Computed values

Task: estimate the r2SCAN+rVV10 result for Cs2ZnInBi2 [P3m1, No. 156].
Answer: shear modulus G 14 GPa and modulus of elasticity 34 GPa